Calculations on Cd3Zn3P4 (space group P-43m) with PET-OMat-S (machine-learned potential) yield a bulk modulus K of 56 GPa.
With HSE06@PBE, we obtain for MgSiO3 (space group Imm2) (started as Cm) a theoretical E_g^dir of 6.558 eV. In the lab, MgSiO3 (enstatite, Pbca) shows a band gap of 8.8 eV (300 K, normal-incidence specular reflectance).